Simulation summary

MoSi2-type Au2Al (space group I4/mmm), (101) surface, 6.2 Å film | HISS | calculated band gap: 0.0 eV [measured: bulk Au2Al (phase not stated): band gap 0 eV (metallic, no gap)]
RhBi2 (space group P-1, no. 2), neutral Rh vacancy (site 2 of 2), 24-atom cell, Bi-rich | GGA-PBEsol | defect formation energy: 0.5 eV
Ba2Au5As3 (space group P-4m2, no. 115), neutral Au-on-Ba antisite defect, 30-atom cell | HSEsol | average DOS within approximately ±0.4 eV of the Fermi level: 0.228 states/eV per atom
Ta3NbCo8 (space group Imm2, no. 44) | r²SCAN | total magnetic moment per atom: 1.1 μ_B/atom
AgGa7 (space group Fm-3m, no. 225), Si incorporated on the Ga sublattice (next to 12 Ga), 1 in 28 | r²SCAN (remark: doubtful) | average DOS within approximately ±0.4 eV of the Fermi level: 0.368 states/eV per atom
Bi2SbTe (space group R-3m, no. 166), (10-10) face, 6.6 Å film | HSE (remark: doubtful: it includes the strain energy of another functional's geometry) | surface energy γ: 0.4 J/m²
Mg2PdGa8 (space group Cmmm, no. 65), Pb incorporated on the Ga sublattice (site 1 of 3), 1 in 24 | GGA-PBEsol | unit-cell edge length a: 6.025 Å | b: 6.148 Å | unit-cell edge length c: 10.77 Å | mean dopant–neighbour distance over the 12 closest atoms: 3.146 Å | relative change in mean atomic volume: 3.130 %
indium niobate (space group P2/c, no. 13), Re incorporated on the Nb sublattice, 1 in 4 | HSE | substitution energy E_sub: 5.1 eV